According to SevenNet-0 (machine-learned potential), rhombohedral Hf2Zr2CuZnGa2 (R3m) (4/4 superlattice) has a Voigt–Reuss–Hill shear modulus of 9.59 GPa, a modulus of elasticity (Hill average) of 28.00 GPa, a ν_H of 0.460, a speed of sound (longitudinal, polycrystalline) of 3.723 km s⁻¹, a polycrystalline transverse sound velocity of 1.019 km s⁻¹ and a Θ_D (elastic) of 131.7 K. According to PET-OMat-S (machine-learned potential), orthorhombic Nb2Ti2MoWCo2 (Pma2) (2/2 superlattice) has a Voigt–Reuss–Hill shear modulus of 53.03 GPa, a modulus of elasticity (Hill average) of 144.9 GPa, a ν_H of 0.366, a speed of sound (longitudinal, polycrystalline) of 5.209 km s⁻¹, a polycrystalline transverse sound velocity of 2.394 km s⁻¹ and a Θ_D (elastic) of 323.9 K. According to MACE-MPA-0 (machine-learned potential), orthorhombic CrFeIrPt (Pmm2) (1/1 superlattice) (remark: not the ground state) has a Voigt–Reuss–Hill shear modulus of 108.9 GPa, a modulus of elasticity (Hill average) of 277.5 GPa, a ν_H of 0.274, a speed of sound (longitudinal, polycrystalline) of 4.804 km s⁻¹, a polycrystalline transverse sound velocity of 2.680 km s⁻¹ and a Θ_D (elastic) of 372.6 K. According to SevenNet-l3i5 (machine-learned potential), La2Lu2Si2O (I4/mmm) has a Voigt–Reuss–Hill shear modulus of 33.54 GPa, a modulus of elasticity (Hill average) of 89.80 GPa, a C11 of 148.9 GPa, a C12 of 84.36 GPa, a C13 of 62.03 GPa and a C33 of 128.5 GPa. According to MACE-MPA-0 (machine-learned potential), cubic ordered Zr0.5Ti0.5Ir3 (Fm-3m) (1/1 superlattice) has a Voigt–Reuss–Hill shear modulus of 165.9 GPa, a modulus of elasticity (Hill average) of 417.8 GPa, a ν_H of 0.259, a speed of sound (longitudinal, polycrystalline) of 5.388 km s⁻¹, a polycrystalline transverse sound velocity of 3.073 km s⁻¹ and a Θ_D (elastic) of 409.8 K. At the EAM (force field) level, tetragonal Ta3Fe2 (I4/mmm) shows a Voigt–Reuss–Hill shear modulus of 35.14 GPa, a modulus of elasticity (Hill average) of 97.10 GPa, a C11 of 141.3 GPa, a C12 of 131.3 GPa, a C13 of 122.1 GPa and a C33 of 218.2 GPa. According to PET-OMAD-S (machine-learned potential), CuAl2Ru2 (P2/c) (2 + 2 superlattice) has a Voigt–Reuss–Hill shear modulus of 60.71 GPa, a modulus of elasticity (Hill average) of 163.7 GPa, a ν_H of 0.348, a speed of sound (longitudinal, polycrystalline) of 5.710 km s⁻¹, a polycrystalline transverse sound velocity of 2.755 km s⁻¹ and a Θ_D (elastic) of 389.4 K. At the PET-MAD-S 1.6 (machine-learned potential) level, trigonal CsRbAgCuTe2 (P3m1) (1/1 superlattice) shows a Voigt–Reuss–Hill shear modulus of 16.23 GPa, a modulus of elasticity (Hill average) of 40.60 GPa, a maximum zone-centre phonon frequency ω_max of the modelled cell of 165.4 cm^-1, a ν_H of 0.251, a speed of sound (longitudinal, polycrystalline) of 3.066 km s⁻¹ and a polycrystalline transverse sound velocity of 1.768 km s⁻¹. According to SevenNet-0 (machine-learned potential), BaNi2Ga (R-3m) has a Voigt–Reuss–Hill shear modulus of 21.55 GPa, a modulus of elasticity (Hill average) of 56.73 GPa, a C11 of 118.1 GPa, a C12 of 48.35 GPa, a C13 of 24.80 GPa and a C33 of 63.26 GPa. At the EAM (force field) level, orthorhombic Ta4CoNi (Cmme) (1/1 superlattice) shows a Voigt–Reuss–Hill shear modulus of 50.12 GPa, a modulus of elasticity (Hill average) of 136.4 GPa, a ν_H of 0.361, a speed of sound (longitudinal, polycrystalline) of 3.923 km s⁻¹, a polycrystalline transverse sound velocity of 1.831 km s⁻¹ and a Θ_D (elastic) of 245.8 K. At the PET-MAD-S 1.6 (machine-learned potential) level, rhombohedral MgCdGe2P4 (R3m) (1/1 superlattice) shows a Voigt–Reuss–Hill shear modulus of 24.34 GPa, a modulus of elasticity (Hill average) of 64.33 GPa, a C11 of 90.20 GPa, a C12 of 47.78 GPa, a C13 of 36.74 GPa and a C33 of 119.4 GPa. At the EAM (force field) level, tetragonal Zr2TaAu (P4/mmm) shows a Voigt–Reuss–Hill shear modulus of 32.05 GPa, a modulus of elasticity (Hill average) of 88.79 GPa, a C11 of 156.4 GPa, a C12 of 109.7 GPa, a C13 of 122.4 GPa and a C33 of 138.8 GPa. According to PET-OMat-S (machine-learned potential), Nb2AlGa (I-4m2) (1 + 1 superlattice) has a Voigt–Reuss–Hill shear modulus of 70.29 GPa, a modulus of elasticity (Hill average) of 181.3 GPa, a maximum zone-centre phonon frequency ω_max of the modelled cell of 406.6 cm^-1, a ν_H of 0.289, a speed of sound (longitudinal, polycrystalline) of 5.857 km s⁻¹ and a polycrystalline transverse sound velocity of 3.188 km s⁻¹. According to MACE-MPA-0 (machine-learned potential), Mg2SiGeO6 (Amm2) (2 + 2 superlattice) has a Voigt–Reuss–Hill shear modulus of 79.27 GPa, a modulus of elasticity (Hill average) of 207.9 GPa, a ν_H of 0.312, a speed of sound (longitudinal, polycrystalline) of 7.971 km s⁻¹, a polycrystalline transverse sound velocity of 4.169 km s⁻¹ and a Θ_D (elastic) of 669.2 K. According to SevenNet-l3i5 (machine-learned potential), orthorhombic SrIrRhB2 (F222) (1/1 superlattice) has a Voigt–Reuss–Hill shear modulus of 34.75 GPa, a modulus of elasticity (Hill average) of 96.54 GPa, a maximum zone-centre phonon frequency ω_max of the modelled cell of 742.5 cm^-1, a ν_H of 0.389, a speed of sound (longitudinal, polycrystalline) of 4.715 km s⁻¹ and a polycrystalline transverse sound velocity of 2.008 km s⁻¹. According to PET-OMat-S (machine-learned potential), orthorhombic TiNiPt2Ga2 (Amm2) has a Voigt–Reuss–Hill shear modulus of 43.71 GPa, a modulus of elasticity (Hill average) of 120.3 GPa, a maximum zone-centre phonon frequency ω_max of the modelled cell of 243.4 cm^-1, a ν_H of 0.376, a speed of sound (longitudinal, polycrystalline) of 4.264 km s⁻¹ and a polycrystalline transverse sound velocity of 1.904 km s⁻¹. According to PET-MAD-S 1.6 (machine-learned potential), orthorhombic HfZrCu2SnSiP2 (Pmm2) (1/1 superlattice) has a Voigt–Reuss–Hill shear modulus of 74.52 GPa, a modulus of elasticity (Hill average) of 187.3 GPa, a maximum zone-centre phonon frequency ω_max of the modelled cell of 349.2 cm^-1, a ν_H of 0.257, a speed of sound (longitudinal, polycrystalline) of 5.416 km s⁻¹ and a polycrystalline transverse sound velocity of 3.098 km s⁻¹. According to PET-OMAD-S (machine-learned potential), monoclinic Ba2Ca2SeSTe2 (Pm) (1/1 superlattice) has a Voigt–Reuss–Hill shear modulus of 23.50 GPa, a modulus of elasticity (Hill average) of 58.99 GPa, a maximum zone-centre phonon frequency ω_max of the modelled cell of 204.1 cm^-1, a ν_H of 0.255, a speed of sound (longitudinal, polycrystalline) of 3.916 km s⁻¹ and a polycrystalline transverse sound velocity of 2.246 km s⁻¹. According to SevenNet-0 (machine-learned potential), monoclinic Ti6SnGeN2 (C2/m) (2/2 superlattice) has a Voigt–Reuss–Hill shear modulus of 51.34 GPa, a modulus of elasticity (Hill average) of 137.8 GPa, a ν_H of 0.342, a speed of sound (longitudinal, polycrystalline) of 6.063 km s⁻¹, a polycrystalline transverse sound velocity of 2.971 km s⁻¹ and a Θ_D (elastic) of 407.7 K. At the PET-MAD-S 1.6 (machine-learned potential) level, orthorhombic Sr2AlInBi4 (Pmma) (2/2 superlattice) shows a Voigt–Reuss–Hill shear modulus of 12.16 GPa, a modulus of elasticity (Hill average) of 32.72 GPa, a ν_H of 0.345, a speed of sound (longitudinal, polycrystalline) of 2.561 km s⁻¹, a polycrystalline transverse sound velocity of 1.245 km s⁻¹ and a Θ_D (elastic) of 133.3 K. At the PET-OMat-S (machine-learned potential) level, CoPd2InSb (P-6m2) shows a Voigt–Reuss–Hill shear modulus of 40.06 GPa, a modulus of elasticity (Hill average) of 108.0 GPa, a C11 of 179.9 GPa, a C12 of 117.1 GPa, a C13 of 75.23 GPa and a C33 of 177.7 GPa. According to PET-OMAD-S (machine-learned potential), trigonal KNaCd2Sb2 (P-3m1) has a Voigt–Reuss–Hill shear modulus of 13.04 GPa, a modulus of elasticity (Hill average) of 32.93 GPa, a C11 of 61.85 GPa, a C12 of 21.77 GPa, a C13 of 13.48 GPa and a C33 of 20.95 GPa. At the SevenNet-l3i5 (machine-learned potential) level, tetragonal TaNb3Co2Ni2 (I4mm) (1/1 superlattice) shows a Voigt–Reuss–Hill shear modulus of 52.34 GPa, a modulus of elasticity (Hill average) of 146.9 GPa, a C11 of 349.4 GPa, a C12 of 160.7 GPa, a C13 of 221.2 GPa and a C33 of 399.3 GPa. According to SevenNet-0 (machine-learned potential), orthorhombic Hf2Zr2C3S (Cmm2) (2/2 superlattice) has a Voigt–Reuss–Hill shear modulus of 121.5 GPa, a modulus of elasticity (Hill average) of 309.0 GPa, a ν_H of 0.272, a speed of sound (longitudinal, polycrystalline) of 6.540 km s⁻¹, a polycrystalline transverse sound velocity of 3.662 km s⁻¹ and a Θ_D (elastic) of 504.5 K. At the PET-OMat-S (machine-learned potential) level, tetragonal ScCu2Ag2Sn (P-4m2) (2/2 superlattice) (remark: doubtful: it relaxed to a cell whose proportions differ from the given one's by over 8%) shows a Voigt–Reuss–Hill shear modulus of 13.90 GPa, a modulus of elasticity (Hill average) of 39.65 GPa, a ν_H of 0.426, a speed of sound (longitudinal, polycrystalline) of 3.676 km s⁻¹, a polycrystalline transverse sound velocity of 1.321 km s⁻¹ and a Θ_D (elastic) of 171.8 K. According to r2SCAN+D3(BJ), rhombohedral NbSeSH (R3m) (2/2 superlattice) has a Voigt–Reuss–Hill shear modulus of 36.51 GPa, a modulus of elasticity (Hill average) of 90.31 GPa, a C11 of 223.7 GPa, a C12 of 66.94 GPa, a C13 of 10.29 GPa and a C33 of 48.07 GPa. At the MACE-MPA-0 (machine-learned potential) level, orthorhombic SnPbBiSbO4Cl2 (Amm2) (1/1 superlattice) shows a Voigt–Reuss–Hill shear modulus of 15.33 GPa, a modulus of elasticity (Hill average) of 40.26 GPa, a maximum zone-centre phonon frequency ω_max of the modelled cell of 525.6 cm^-1, a ν_H of 0.313, a speed of sound (longitudinal, polycrystalline) of 2.921 km s⁻¹ and a polycrystalline transverse sound velocity of 1.524 km s⁻¹. According to SevenNet-0 (machine-learned potential), monoclinic Eu2HFCl2 (P21/m) (2/2 superlattice) has a Voigt–Reuss–Hill shear modulus of 21.79 GPa, a modulus of elasticity (Hill average) of 56.07 GPa, a ν_H of 0.287, a speed of sound (longitudinal, polycrystalline) of 3.600 km s⁻¹, a polycrystalline transverse sound velocity of 1.969 km s⁻¹ and a Θ_D (elastic) of 243.1 K. According to DFT-LDA, monoclinic LiTlBr2Cl2 (P21/m) (2/2 superlattice) has a Voigt–Reuss–Hill shear modulus of 11.53 GPa, a modulus of elasticity (Hill average) of 29.63 GPa and a ν_H of 0.285. At the PET-OMat-S (machine-learned potential) level, tetragonal Co4Mn2GaSi (P4/mmm) (1/1 superlattice) shows a Voigt–Reuss–Hill shear modulus of 100.4 GPa, a modulus of elasticity (Hill average) of 258.4 GPa, a ν_H of 0.287, a speed of sound (longitudinal, polycrystalline) of 6.458 km s⁻¹, a polycrystalline transverse sound velocity of 3.530 km s⁻¹ and a Θ_D (elastic) of 520.4 K. At the SevenNet-l3i5 (machine-learned potential) level, monoclinic Mg2YLuAu4Zn4 (P2/c) (2/2 superlattice) shows a Voigt–Reuss–Hill shear modulus of 15.31 GPa, a modulus of elasticity (Hill average) of 43.14 GPa, a ν_H of 0.409, a speed of sound (longitudinal, polycrystalline) of 3.205 km s⁻¹, a polycrystalline transverse sound velocity of 1.257 km s⁻¹ and a Θ_D (elastic) of 157.7 K. According to PET-OMAD-S (machine-learned potential), orthorhombic NbVMo2B4 (Amm2) has a Voigt–Reuss–Hill shear modulus of 180.2 GPa, a modulus of elasticity (Hill average) of 439.6 GPa, a ν_H of 0.220, a speed of sound (longitudinal, polycrystalline) of 8.027 km s⁻¹, a polycrystalline transverse sound velocity of 4.812 km s⁻¹ and a Θ_D (elastic) of 733.1 K.